Calculated properties

clean TiN(100), ordered monolayer of the thiol C6H5F9S (R-SH → RS* + ½ H2, R = 1H,1H,2H,2H-perfluorohexyl), areal density 2.8 nm⁻², 1-molecule supercell by rev-vdW-DF2 (remark: this kind of calculation missed its lab check; such changes were mostly too negative) => work function change upon coating 1.41 eV
interstitial hydrogen near the SiO2/Si(001) heterointerface, depth 1.2 Å in Si (interface 1), bonded to 2 Si in charge state +1 and to 1 Si in charge state -1 by TASK (remark: one site in one model; shallow levels aren't counted) => q(E_F = E_VBM), Si 1 e, stable charge state with the Fermi level at the conduction band minimum of Si -1 e
wurtzite AlN, Li(Al)–H(i) complex, charge 0, spin 1/2, about Cs symmetry, nucleus: Li with 1 H at 1.83 Å, 4 N at 1.88 to 2.26 Å and 3 Al at 2.50 to 2.62 Å, part of the defect, 2.1 Å from the atom with the most spin by r2SCAN on HSE06 geometries => a_iso(⁷Li) -6.88 MHz, dipolar HFCC A_dip of ⁷Li (A∥ = A_iso + 2A_dip) 3.87 MHz, ⁷Li quadrupole coupling constant (QCC) 0.41 MHz, ∫(ρ↑ − ρ↓) dV over the atom's Voronoi cell 0.033 electrons
α-cristobalite SiO2(101) with a single-silanol density of 4.9 nm⁻², band of the Hf-Cl stretch of Cl bonded to Hf (the higher in wavenumber of 2 such; one mode per cell) at the reacting site after the step Ta-O-H* + HfCl4 → Ta-O-HfCl3* + HCl (earlier: TaCl5 binds at O-H and loses Cl as HCl, then H2O replaces the grafted group's Cl with OH, releasing HCl (four times)), simulation cell of 1.6 nm² by r2SCAN+rVV10 (remark: not checked against measurements; the product may have lower forms; less sure, as it couples to atoms that were held) => infrared intensity per cell for polarization perpendicular to the surface 36 km/mol
Ru(0001), with a quarter layer of O in hcp hollows (2×2), O atom (in CH3O; bonded to C, and to 3 Ru of the surface) of the adsorbed product of the step MeOH → OMe* + H* (MeOH dissociates at a bond to H), coverage 0.99 per nm² by PBEsol ΔSCF on r2SCAN+rVV10 geometries (remark: the product may have lower forms) => O 1s BE (vs. E_F, one-point calibration to experiment) 531.66 eV
adatom–rest-atom Si(111)(2×2) dosed from the pristine state to 0.7 adsorbed HF per nm², cell area 1.53 nm² by r2SCAN+rVV10 (remark: a rebuilt layer, which a real surface needn't reach; from a provisional projection) => mean ICOHP per H-Si bond, added H with 1 Si neighbors -5.96 eV, ICOBI bond index of the H–Si bonds, averaged over added H with Si coordination number 1 0.94
m-HfO2, Nb(Hf)–F(i) complex, in the q = 0 charge state by DFT (r2SCAN) => Q_Hf (Bader, single atom at r = 2.9 Å from the defect centre) 2.67 e, Q_O (Bader, single atom at r = 3.1 Å from the defect centre) -1.35 e, Q_O (Bader, single atom at r = 3.2 Å from the defect centre) -1.22 e, Q_O (Bader, single atom at r = 3.4 Å from the defect centre) -1.32 e, Q_O (Bader, single atom at r = 3.6 Å from the defect centre) -1.28 e, average net Bader charge of 2 oxygen atoms at a distance of 3.9 Å from the defect centre -1.33 e
WS2, struck S lattice atom, 2H stacking, PKA with 3 bonded W, 150-atom cell, 0 K, lattice from r2SCAN+rVV10, launched along [0.7 0.3 -1 0.48] (31° from a bonded neighbour), path 0.8 Å from the S atom 4.4 Å in front, one trajectory with 56.3 eV recoil energy by PBEsol on r2SCAN geometries (remark: not checked against measurements) => excess potential energy ΔE_pot over the pristine lattice at the trajectory's highest-energy snapshot 38.24 eV
clean GaAs(110) surface, reaction Zn(C2H5)2(g) → ZnC2H5* + C2H5* (dissociative adsorption; ZnC2H5 goes to the As atom and C2H5 to the Ga atom) at two top atoms that face each other across a trough (bare Ga and bare As), surface supercell of 1.35 nm² by transition-state theory on ωB97M-V//r2SCAN+rVV10 (remark: r2SCAN+rVV10 missed its lab check on barriers) => log k (base 10, s⁻¹) referenced to the adsorbed state, T = 400 °C 12.1, log k (base 10, s⁻¹) referenced to the adsorbed state, T = 550 °C 12.2, log k (base 10, s⁻¹) referenced to the adsorbed state, T = 700 °C 12.4
gaseous ZnMe2(OMe2), name: (dimethyl ether)dimethylzinc by binary-encounter-Bethe (BEB) theory on G0W0 levels//ωB97X-D3(BJ) (remark: not checked against measurements) => total electron-impact ionization cross section at 70 eV 17.6 Å², total electron-impact ionization cross section at 100 eV 17.5 Å², total electron-impact ionization cross section at 200 eV 14.5 Å², total electron-impact ionization cross section at 500 eV 8.98 Å², total electron-impact ionization cross section at 1000 eV 5.62 Å²
cubic Y2O3 (Ia-3), Al on Y's site next to interstitial H, charge +2, spin 1/2, on the Y site with 6 O at a mean 2.28 Å, about C1 symmetry, nucleus: Al with 4 O at 1.80 to 1.82 Å, part of the defect, 3.09 Å from the atom with the most spin by DD-PBE0 on HSE06 geometries (remark: the isotropic part lacks core polarization) => ²⁷Al Fermi contact coupling A_iso -3.98 MHz, axial part b of the aluminum-27 hyperfine interaction (A∥ = A_iso + 2b) 0.41 MHz
CH2CHCHCH2* → CH2CHCHCH* + H* on the Al-terminated Ni2Al3(10-11) surface by harmonic transition-state theory on RPBE//rev-vdW-DF2 => log10 of the rate constant of the forward reaction in s⁻¹ at 200 °C -4.9, log10 of the rate constant of the forward reaction in s⁻¹ at 300 °C -1.7, log10 of the rate constant of the forward reaction in s⁻¹ at 400 °C 0.5, 300 °C reverse rate constant per site at unit coverages, log10(k/s⁻¹) 1.9, log10 γ at 300 °C, γ = reaction probability per gas-surface collision -5.3